DFT results

VSiC2 (space group #186), under uniaxial strain of -2.25% in the [1-100] direction, other dimensions fixed
functional: vdW-DF-cx
electronic DOS in a window of about ±0.2 eV centered on the Fermi energy: 0.484 states/eV per atom